cubic Li₆O₁₆Zn₁₃ (P4̄3n, no. 218) / DFT-r2SCAN / mean energy of the longitudinal polar phonons 68 meV / electronic permittivity behind the polarons 3.87 / static permittivity behind the polarons 9.0
orthorhombic O₂₄P₅Rh₆V (Amm2, no. 38) / DFT-r2SCAN / mean energy of the longitudinal polar phonons 96 meV / electronic permittivity behind the polarons 5.27 / static permittivity behind the polarons 8.1
NaInO2 (R-3m) / DFT-r2SCAN / mean energy of the longitudinal polar phonons 65 meV / electronic permittivity behind the polarons 3.58 / static permittivity behind the polarons 9.7
Be3CrN4 (P-43m) / DFT-r2SCAN / mean energy of the longitudinal polar phonons 110 meV / electronic permittivity behind the polarons 7.20 / static permittivity behind the polarons 17.4